With r²SCAN, we obtain for orthorhombic MgGeN2 (Pna21) a lowest optical phonon at the zone centre (negative if imaginary) of 167.3 cm⁻¹, a mean electronic relative permittivity of 4.641 and a long-wavelength refractive index (mean over directions) of 2.154.
With PET-OMat-S (machine-learned potential), we obtain for Rh₂Cu₃ (I4/mmm) (at 8 GPa) a lowest optical phonon at the zone centre (negative if imaginary) of 102.6 cm⁻¹.